Simulation summary

According to revPBE, a sheet of PbS has an E$_{vac}$ − E$_{VBM}$ of 4.21 eV.
According to HSE06, a sheet of HfSnSe$_2$S$_2$ (-1.6% in-plane uniaxial strain perpendicular to the shortest lattice vector) (remark: doubtful) has an E$_{vac}$ − E$_{VBM}$ of 6.49 eV.
According to HSE06, a sheet of ordered Cd$_{0.5}$Hg$_{0.5}$Cl$_2$ has an E$_{vac}$ − E$_{VBM}$ of 8.65 eV.
At the PBE level, a sheet of Bi$_2$S$_3$ shows an E$_{vac}$ − E$_{VBM}$ of 6.47 eV.
At the HSE06@PBE level, a sheet of InI$_3$ shows an E$_{vac}$ − E$_{VBM}$ of 6.98 eV.
According to PBE, a sheet of Bi$_2$Te$_2$S (ε$_{xx}$ = +3.6%, other strain components zero, x ∥ shortest lattice vector) has an E$_{vac}$ − E$_{VBM}$ of 5.58 eV.
At the HSE06 level, a sheet of ScSbSe2Te (remark: doubtful) shows an E$_{vac}$ − E$_{VBM}$ of 6.24 eV.
At the rSCAN level, a sheet of Sb2Se3 shows an E$_{vac}$ − E$_{VBM}$ of 5.43 eV.